Simulation summary

rhombohedral C2GeSi2 [R3m]
functional: SevenNet-l3i5 (machine-learned potential)
B0: 147 GPa